Calculated properties

ordered Hf<sub>0.5</sub>Zr<sub>0.5</sub>O<sub>2</sub> in Pc, No. 7, substitutional strontium impurity at the hafnium site paired with a substitutional tungsten impurity at the hafnium site, polar orthorhombic phase, Hf and Zr in alternate (001) planes, charge +1, spin 1/2, about C1 symmetry / r2SCAN on HSE06 geometries (remark: this charge is never the stable one) / total spin-up minus spin-down population of the Hf atoms: -0.02 electrons / total spin-up minus spin-down population of the O atoms: 1.00 electrons / total spin-up minus spin-down population of the Sr atoms: 0.02 electrons / total spin-up minus spin-down population of the W atoms: 0.00 electrons / total spin-up minus spin-down population of the Zr atoms: -0.01 electrons
monoclinic HfO2 in P21/c, N on O's site next to interstitial Li, charge -1, spin 1/2, on the O site with 4 Hf at a mean 2.20 Å, about C1 symmetry / DFT-HSE06 (remark: this charge is never the stable one) / total spin-up minus spin-down population of the Hf atoms: 0.54 electrons / total spin-up minus spin-down population of the Li atoms: 0.16 electrons / total spin-up minus spin-down population of the N atoms: 0.00 electrons / total spin-up minus spin-down population of the O atoms: 0.30 electrons
HfSiO4 in I41/amd, P on Si's site next to P on Si's site, charge -1, spin 1/2, about C1 symmetry / r2SCAN on HSE06 geometries (remark: this charge is never the stable one) / total spin-up minus spin-down population of the Hf atoms: 0.07 electrons / total spin-up minus spin-down population of the O atoms: 0.40 electrons / total spin-up minus spin-down population of the P atoms: 0.52 electrons / total spin-up minus spin-down population of the Si atoms: 0.01 electrons